Simulation summary

formula & symmetry & theory & result \\
\hline
orthorhombic Y3Mn4Ge4 & Immm, No. 71 & r2SCAN + spin-orbit coupling & Mn orbital magnetic moment (spin quantization axis along c) 0.012 Bohr magnetons; orbital magnetic moment of manganese with spins along the b axis 0.010 Bohr magnetons \\
tetragonal Ru2MnAl & P4/mmm, No. 123 & r2SCAN + spin-orbit coupling & Mn orbital magnetic moment (spin quantization axis along c) 0.025 Bohr magnetons; mL(Mn) with spins along the a direction 0.023 Bohr magnetons \\
orthorhombic MnPd2 & Pnma, No. 62 & r2SCAN + spin-orbit coupling & orbital magnetic moment of manganese with spins along the b axis 0.015 Bohr magnetons; mL(Mn) with spins along the a direction 0.014 Bohr magnetons \\
monoclinic CaCuCrS3 & P21/m, No. 11 & r2SCAN + spin-orbit coupling & orbital contribution to the Cr magnetic moment with spins oriented along [1 0 0.69] -0.018 Bohr magnetons \\
hexagonal CrRh3 & P63/mmc, No. 194 & r2SCAN + spin-orbit coupling & Cr orbital magnetic moment (spin quantization axis along c) 0.016 Bohr magnetons; mL(Cr) with spins along the a direction 0.014 Bohr magnetons \\
hexagonal Hf3Ta3FeGa2 & P-62m, No. 189 & r2SCAN + spin-orbit coupling & Ta orbital magnetic moment (spin quantization axis along c) -0.007 Bohr magnetons; Fe orbital magnetic moment (spin quantization axis along c) 0.014 Bohr magnetons; mL(Ta) with spins along the a direction -0.006 Bohr magnetons \\
hexagonal Ti2MnFe3 & P63/mmc, No. 194 & r2SCAN + spin-orbit coupling & Mn orbital magnetic moment (spin quantization axis along c) -0.001 Bohr magnetons; Fe orbital magnetic moment (spin quantization axis along c) 0.039 Bohr magnetons; mL(Ti) with spins along the a direction -0.017 Bohr magnetons; mL(Mn) with spins along the a direction 0.003 Bohr magnetons; mL(Fe) with spins along the a direction 0.036 Bohr magnetons \\
monoclinic Fe2(C2O4)(HPO4)2·4H2O & P21/c, No. 14 & r2SCAN + spin-orbit coupling & Fe orbital magnetic moment (spin quantization axis along c) 0.015 Bohr magnetons; orbital magnetic moment of iron with spins along the b axis 0.014 Bohr magnetons \\
orthorhombic Co5RhPt6 & Immm, No. 71 & r2SCAN + spin-orbit coupling & orbital magnetic moment of rhodium with spins along the b axis 0.071 Bohr magnetons; mL(Rh) with spins along the a direction 0.046 Bohr magnetons \\
WCo7 & P-6m2 & r2SCAN + spin-orbit coupling & W orbital magnetic moment (spin quantization axis along c) 0.025 Bohr magnetons; mL(W) with spins along the a direction 0.040 Bohr magnetons \\
tetragonal Ni4PdPt4 & I4/mmm, No. 139 & r2SCAN + spin-orbit coupling & Ni orbital magnetic moment (spin quantization axis along c) 0.033 Bohr magnetons; Pd orbital magnetic moment (spin quantization axis along c) 0.014 Bohr magnetons; Pt orbital magnetic moment (spin quantization axis along c) 0.054 Bohr magnetons; mL(Ni) with spins along the a direction 0.040 Bohr magnetons; mL(Pd) with spins along the a direction 0.006 Bohr magnetons \\
cubic double perovskite Cs2AgFeBr6 & - & r2SCAN + spin-orbit coupling & Fe orbital magnetic moment (spin quantization axis along c) 0.063 Bohr magnetons; Br orbital magnetic moment (spin quantization axis along c) 0.008 Bohr magnetons; mL(Fe) with spins along the a direction 0.060 Bohr magnetons; mL(Br) with spins along the a direction 0.008 Bohr magnetons \\
tetragonal Mn2FeRu & P4mm, No. 99 & r2SCAN + spin-orbit coupling & Fe orbital magnetic moment (spin quantization axis along c) 0.052 Bohr magnetons; Ru orbital magnetic moment (spin quantization axis along c) 0.037 Bohr magnetons; orbital magnetic moment of iron with spins along the b axis 0.060 Bohr magnetons; orbital magnetic moment of ruthenium with spins along the b axis 0.032 Bohr magnetons \\
tetragonal Ni2CoSb & P4/mmm, No. 123 & r2SCAN + spin-orbit coupling & Sb orbital magnetic moment (spin quantization axis along c) 0.002 Bohr magnetons; mL(Sb) with spins along the a direction 0.003 Bohr magnetons \\
tetragonal MnPd9Al2 & P4/mmm, No. 123 & r2SCAN + spin-orbit coupling & Mn orbital magnetic moment (spin quantization axis along c) 0.013 Bohr magnetons; mL(Mn) with spins along the a direction 0.014 Bohr magnetons \\
monoclinic Ti6FeNi5 & P2/m, No. 10 & r2SCAN + spin-orbit coupling & orbital magnetic moment of iron with spins along the b axis 0.025 Bohr magnetons; orbital contribution to the Fe magnetic moment with spins oriented along [1 0 −0.47] 0.023 Bohr magnetons \\
HfZrMnRu & P4mm & r2SCAN + spin-orbit coupling & Hf orbital magnetic moment (spin quantization axis along c) -0.040 Bohr magnetons; Zr orbital magnetic moment (spin quantization axis along c) -0.009 Bohr magnetons; mL(Hf) with spins along the a direction -0.041 Bohr magnetons; mL(Zr) with spins along the a direction -0.023 Bohr magnetons \\
tetragonal CrMnAs & P4/nmm, No. 129 & r2SCAN + spin-orbit coupling & mL(Cr) with spins along the a direction -0.010 Bohr magnetons; mL(Mn) with spins along the a direction 0.015 Bohr magnetons; Cr orbital magnetic moment (spin quantization axis along c) -0.006 Bohr magnetons; Mn orbital magnetic moment (spin quantization axis along c) 0.015 Bohr magnetons \\
monoclinic Li4AlRuO6 & C2, No. 5 & r2SCAN + spin-orbit coupling & orbital contribution to the Ru magnetic moment with spins oriented along [0.30 −0.01 1] -0.015 Bohr magnetons; orbital contribution to the Ru magnetic moment with spins oriented along [0.28 1 0.05] -0.009 Bohr magnetons \\
cubic Mn6Ga2CN & Fm-3m, No. 225 & r2SCAN + spin-orbit coupling & Mn orbital magnetic moment (spin quantization axis along c) 0.011 Bohr magnetons; mL(Mn) with spins along the a direction 0.008 Bohr magnetons \\
Ba2LaRuO6 & C2/m & r2SCAN + spin-orbit coupling & orbital contribution to the Ru magnetic moment with spins oriented along [0.79 0.09 1] -0.017 Bohr magnetons; orbital contribution to the Ru magnetic moment with spins oriented along [−0.05 1 −0.07] -0.018 Bohr magnetons \\
CsRu(PO4)2 & P-3 & r2SCAN + spin-orbit coupling & orbital contribution to the Ru magnetic moment with spins oriented along [0.06 −0.23 1] -0.014 Bohr magnetons; orbital contribution to the Ru magnetic moment with spins oriented along [1 0.01 −0.05] -0.016 Bohr magnetons \\
monoclinic HgRuCl6 & C2/m, No. 12 & r2SCAN + spin-orbit coupling & orbital contribution to the Ru magnetic moment with spins oriented along [0.90 0.01 1] 0.060 Bohr magnetons; orbital contribution to the Ru magnetic moment with spins oriented along [−0.02 1 −0.03] 0.051 Bohr magnetons \\
rhombohedral MnNi4Ga3 & R-3m, No. 166 & r2SCAN + spin-orbit coupling & Mn orbital magnetic moment (spin quantization axis along c) 0.017 Bohr magnetons; mL(Mn) with spins along the a direction 0.015 Bohr magnetons \\